Calculated properties

FePb2TaO6 (space group Fm-3m) / BLYP / net moment 0.50 μB/atom
chromium thiophosphate (space group C2/m), freestanding sheet, 2-layer slab / HSE06 / net moment 0.50 μB/atom
MnFe2Co (110) surface (space group P4mm), 7.9-Å-thick slab / r²SCAN / net moment 2.60 μB/atom
L10 iron palladium (110) surface (space group P4/mmm), 9.4-Å-thick slab / RPBE / net moment 1.70 μB/atom
RhCo2 (space group P-3m1) / GGA-PBE / net moment 1.37 μB/atom
FeCo2Ni4 (space group R-3m) / GGA-PBEsol / net moment 1.18 μB/atom
LaNi4Pt (space group Cmmm) / GGA-PBE / net moment 0.22 μB/atom
gadolinium indate (space group C2/m) / GGA-PBE / net moment 1.40 μB/atom
C1b MnCoSb (110) surface, 6.2-Å-thick slab / GGA-PBE / net moment 1.38 μB/atom
CoCu2 (space group I4/mmm) / GGA-PBEsol / net moment 0.53 μB/atom
CoNiCu (space group Imm2), (010) surface, 3.5 Å film / GGA-PBE / net moment 0.81 μB/atom
iron monoboride (001) surface (space group Pnma), 4.0-Å-thick slab / GGA-PBEsol / net moment 0.98 μB/atom